Calculated properties

When Al2 C3 Ti5 (space group R-3m) ((10-10) plane strained biaxially by +0.5%) is calculated with PBEsol, the density of states within about 0.2 eV of the Fermi level is 0.334 states/eV per atom, the energy relative to the unstrained cell is 0.710 meV/atom and the mean in-plane stress, positive in tension is 1.767 GPa. When delafossite copper scandium oxide (space group R-3m) (under 6 GPa pressure) is calculated with PBEsol, the density of states within about 0.2 eV of the Fermi level is 1.053 states/eV per atom and the mean Fermi velocity is 1.657 10⁵ m/s. We ran PBE on C1 Ge2 Si3 (space group P3m1) (under 4 GPa pressure) and found that its density of states within about 0.2 eV of the Fermi level is 0.154 states/eV per atom. We ran PBE on As1 Sb1 Sn1 Zn1 (space group R3m) (ε_[1-100] = -1%, uniaxial) and found that its density of states within about 0.2 eV of the Fermi level is 0.051 states/eV per atom. When Co1 Mo1 Ni1 Si3 (space group R3m) (ε_biax = +1.6% in the (0001) plane, all other strains zero) is calculated with PBEsol, the density of states within about 0.2 eV of the Fermi level is 0.729 states/eV per atom, the energy relative to the unstrained cell is 8.951 meV/atom and the mean in-plane stress, positive in tension is 6.347 GPa. When In1 Sb1 (space group C2/m) is calculated with revPBE, the density of states within about 0.2 eV of the Fermi level is 0.571 states/eV per atom and the mean Fermi velocity is 10.43 10⁵ m/s. When Al1 Cr1 N2 Ti4 (space group P-6m2) (ε_[0001] = +1%, uniaxial) is calculated with PBEsol, the density of states within about 0.2 eV of the Fermi level is 0.698 states/eV per atom, the spin polarisation near the Fermi level is -4.48 %, the largest spin moment on one atom is 2.169 μB, the energy relative to the unstrained cell is 1.060 meV/atom and the uniaxial stress, positive in tension is 2.764 GPa. When a 2D form of Mo1 Re1 S4 (with the lattice vectors of MoReSe4) is calculated with r²SCAN, the density of states within about 0.2 eV of the Fermi level is 0.409 states/eV per atom.